First-principles data

bilayer of α-In2Se3-type In2Te3 (fourfold side down) sliding from AbBcA BcCaB to AbBcA CaAbC stacking, stacking written from the bottom layer up, anion sites capitalized | LDA (remark: not checked against measurements; rough, as the gap is nearly or fully closed; a layer's own planes slip at some shifts, so it may keep its form only by symmetry; a change to the β form may be easier than sliding) | sliding barrier (out of AbBcA BcCaB stacking) 49.23 meV per unit cell | sliding barrier per area (out of AbBcA BcCaB stacking) 3.126 meV/Å² | sliding barrier (out of AbBcA CaAbC stacking) 22.12 meV per unit cell
parallel MgBr$_2$ (top)/HfSe$_2$ (bottom) bilayer along the AbC AbC → AbC BcA sliding path, atomic planes listed from the bottom, A/B/C for anions, layers strained to share one in-plane unit cell | r2SCAN+rVV10 (remark: not checked against measurements) | sliding barrier relative to AbC AbC stacking 15.88 meV per unit cell | sliding barrier per unit area out of AbC AbC stacking 1.287 meV/Å^2 | sliding barrier starting from the AbC BcA stacking configuration 8.05 meV per unit cell | interlayer shear strength τ$_s$ out of AbC AbC stacking 273 MPa
antiparallel bilayer of CdI2-type ZnCl2 on HfS2 sliding from AbC AcB to AbC BaC stacking, atomic planes listed from the bottom, A/B/C for anions, layers strained to share one in-plane unit cell | r2SCAN+rVV10 (remark: not checked against measurements) | sliding barrier out of AbC AcB stacking 15.01 meV per unit cell | sliding barrier per area out of AbC AcB stacking 1.346 meV/Å^2 | sliding barrier out of AbC BaC stacking 7.58 meV per unit cell
stack of two antiparallel PtS$_2$ monolayers slipping from the AbC AcB to the AbC BaC stacking sequence, P = 8 GPa along the layer normal, ABC notation starting at the bottom, uppercase for anion sites | rev-vdW-DF2 (remark: not checked against measurements; this method probably binds layers somewhat too strongly) | sliding activation barrier E$_a$ 82.65 meV per unit cell | sliding barrier per area ΔE/A 7.587 meV/Å^2